{"compound": "Si", "system": "rhenium in an interstitial position (Re_i), charge 0, spin 1/2, about D2 symmetry, nucleus: Si with 4 Si at 2.35 to 2.39 Å and 1 Re at 2.72 Å, 2.72 Å from the atom with the most spin, mean of 2 alike, the lower in axial coupling's size of 2 such", "method": "DD-PBE0 on HSE06 geometries", "spin density integrated over the atom's Voronoi cell [electrons]": 0.008}
{"compound": "4H-SiC", "system": "silicon-site palladium (Pd_Si), 4H polytype, charge +1, spin 1/2, on the hexagonal site of Si, about C3v symmetry, nucleus: Si with 4 C at 1.87 to 1.88 Å, 5.01 Å from the atom with the most spin, mean of 3 alike", "method": "r²SCAN on HSE06 geometries", "spin density integrated over the atom's Voronoi cell [electrons]": 0.014}
{"compound": "monoclinic HfO2", "space_group": "P21/c", "system": "La on Hf's site next to W on Hf's site, charge -2, spin 3/2, about C1 symmetry, nucleus: Hf with 7 O at 2.03 to 2.27 Å, 3.35 Å from the atom with the most spin", "method": "PBEsol on HSE06 geometries", "spin density integrated over the atom's Voronoi cell [electrons]": 0.021}
{"compound": "HfZrO4", "space_group": "Pc, monoclinic", "system": "lanthanum–titanium defect pair (La_Zr–Ti_Hf), polar orthorhombic phase, Hf and Zr in alternate (001) planes, charge -2, spin 1/2, about C1 symmetry, nucleus: Hf with 7 O at 2.05 to 2.27 Å, 3.56 Å from the atom with the most spin", "method": "DD-PBE0 on HSE06 geometries", "spin density integrated over the atom's Voronoi cell [electrons]": 0.001}